r²SCAN gives a (01-12) slab of CsTiWO4(AsO4) (space group P3) a surface energy of 0.39 J/m2.

r²SCAN predicts that the (11-20) Zr2Nb surface (space group P-3m1) has a surface energy of 1.73 J/m2.